Calculated properties

Crystal  System  Theory  Remark  Result
SiHCl3 + CH3 → SiCl3 + CH4 (abstraction, gas phase)  -  ωB97X-D3(BJ)  -  R_Si–H (reacting bond in reactant 1) 1.47 Å; Mayer bond order of the first reactant's reacting silicon–hydrogen bond 0.94; Hirshfeld partial charge on the Si atom of the first reactant 0.35 e
gas-phase electron-impact dissociative ionization e + LaBr2 → LaBr⁺ + Br + 2e  -  r2SCAN-D4//ωB97X-D3(BJ)  not checked against measurements  reaction threshold energy from thermochemistry at 0 K 10.31 eV
pre-reactive complex of the abstraction Al(C2H5)3 + OH → Al(C2H4)(C2H5)2 + H2O in the gas phase  doublet state  PBE0-D3(BJ)//ωB97X-D3(BJ)  not checked against measurements  ΔH_298 with respect to the isolated reactants -256.7 kJ/mol
a-InGaZnO4 cooled at a rate of 270 × 10¹² K/s  Zn atom (bonded to 4 O; 3.93 Å from the defect) at an O vacancy holding two H (charge +2; as one H on metal and a hydroxyl; the missing O was bonded to 2 In and 1 Ga; nearest metals Ga at 1.8 Å, In at 2.4 Å, Zn at 2.9 Å, In at 3.0 Å and In at 3.7 Å)  r²SCAN  not checked against measurements; a learned potential made the glass; without the cell's charged background, about 0.2 eV higher per unit of positive charge; with the core hole its sign may differ  Zn 1s BE shift (initial state only) vs. mean Zn BE of the defect-free film 0.30 eV; initial-state chemical shift of the Zn 1s XPS binding energy from the same atom's defect-free value -0.01 eV